Computed values

1. orthorhombic ZrSnS₃Se (space group Imm2, no. 44): DFT-HSE06 calculated widest gap near the Fermi level 0.740 eV, calculated gap between filled and empty levels 0.740 eV
2. Y3Ag3Si2Ge (space group P-62m): DFT-r2SCAN formation energy -0.68 eV per atom
3. hexagonal SrRh₆Ge₃Si (space group P-6m2, no. 187), neutral vacancy on the rhodium sublattice (5-fold site), vs. pure elements, 33 atoms/cell: DFT-HSE06 (remark: doubtful: it includes the strain energy of another functional's geometry) formation energy 2.52 eV
4. tetragonal LaCuAlSi₂ (space group I-4m2, no. 119): DFT-PBEsol density of states within about 0.2 eV of the Fermi level 0.422 states/eV per atom, shear modulus (Hill average) 47.24 GPa, Young's modulus (Hill average) 122.7 GPa, elastic constant C11 179.1 GPa, elastic constant C12 54.64 GPa, elastic constant C13 75.78 GPa
5. Ru2Co3Al5 (space group P4/mmm), neutral Co vacancy (14-fold site), 40-atom cell: GAM density of states within about 0.4 eV of the Fermi level 0.622 states/eV per atom
6. Co2Sb3 (space group R-3c): HISS density of states within about 0.2 eV of the Fermi level 0.430 states/eV per atom
7. rhombohedral Eu₂PBr (space group R-3m, no. 166), (10-10) surface plane, film thickness 6.1 Å: DFT-r2SCAN spin polarisation near the Fermi level 100 %, largest spin moment on one atom 6.579 μB
8. rocksalt ScS, carbon incorporated on the sulfur sublattice, 1/16 substitution: DFT-HSE06 density of states within about 0.4 eV of the Fermi level 0.438 states/eV per atom
9. MgPt2Ga2 (space group Pmmn): DFT-PBEsol calculated band gap 0.00 eV
10. tetragonal AgCuZnSnTe₄ (space group I-4, no. 82), bismuth incorporated on the tin sublattice, 1/4 substitution: DFT-r2SCAN lattice constant a 6.305 Å, lattice constant c 12.36 Å, mean distance from the doped site to its 4 nearest neighbours 2.985 Å, change in volume per atom 0.738 %
11. orthorhombic Hf₂ZrIn₃ (space group Cmmm, no. 65): r²SCAN+SOC density of states within about 0.2 eV of the Fermi level 0.565 states/eV per atom
12. trigonal Hf₃ZrSe₃Te₅ (space group P3m1, no. 156), neutral native hafnium interstitial, 48-atom supercell: HSE06+D3(BJ) density of states within about 0.4 eV of the Fermi level 0.224 states/eV per atom
13. orthorhombic Mg₂ScSn₃ (space group Cmmm, no. 65): BEEF-vdW lowest optical phonon at the zone centre (negative if imaginary) 69.86 cm⁻¹
14. body-centered cubic Na: DFT-PBEsol (remark: doubtful) density of states within about 0.4 eV of the Fermi level 0.528 states/eV per atom
15. orthorhombic CdTe (space group Pbca, no. 61), (010) surface plane, film thickness 4.6 Å: WC electron affinity 3.28 eV; vs measured: CdTe (F-43m): electron affinity 4.28 eV (p-type)
16. orthorhombic Pt₆Cu₅Al (space group Cmmm, no. 65), (010) surface plane, film thickness 17.6 Å: DFT (LDA) (remark: doubtful: it includes the strain energy of another functional's geometry) surface energy 2.47 J/m²